Formula	Symmetry	Case	Functional	Result
rhombohedral Na5Sn2	R-3m, #166	-	DFT (r2SCAN)	frequency-pressure slope of the highest phonon mode 9.2 cm-1/GPa; mode Grüneisen parameter γ(ω_max) 1.05; minimum Grüneisen coefficient of vibrational modes with wavenumbers of at least 50 cm-1 1.0; incompressibility 21 GPa
orthorhombic LiSi2N3	Cmc21, #36	n-type carriers	r2SCAN + SOC	max. power factor/τ (T = 300 K) 33 ×10¹⁰ W/(m K² s); max. power factor/τ (T = 600 K) 76 ×10¹⁰ W/(m K² s); max. power factor/τ (T = 900 K) 110 ×10¹⁰ W/(m K² s)